With r²SCAN, we obtain for Sc-doped wurtzite GaN with Sc on 41.7% of cation sites ((0001) thin film under +1% biaxial strain, one quasirandom Ga₂₈Sc₂₀N₄₈ supercell) (remark: the same calculation in HSE06 missed its lab check) a computed band gap (counting any defect levels) of 2.88 eV. With PBEsol at r²SCAN's lattice, we obtain for a C interstitial complexed with a N interstitial (Cᵢ–Nᵢ) in Si-I (charge -1, Cs symmetry, local vibrational mode: the 3rd highest of 6) a harmonic frequency calculated in the 64-atom host supercell with one k-point of 782 1/cm.